{"formula": "Ba₃SrAu₄", "sg": "Im3̄m, No. 229", "xc": "r2SCAN meta-GGA", "shear modulus G [GPa]": 15.7, "Young's modulus [GPa]": 41.4, "Poisson's ratio": 0.32, "ρ_calc [g/cm3]": 8.69, "bulk modulus under hydrostatic loading [GPa]": 37.5, "universal anisotropy index A^U": 0.08}